Calculated properties

crystal	symmetry	system	method	net magnetic moment [μB per atom]
RhPtNi2	P4mm	(110) surface, 3.8 Å film	vdW-DF2	0.53
GdCd2	P6/mmm	(11-20) surface, 9.8 Å film	r2SCAN	2.78
NiCuF6	R-3	-	PBEsol	0.12
VSe2	P-6m2	isolated sheet, 2-layer	r2SCAN+D3(BJ)	0.33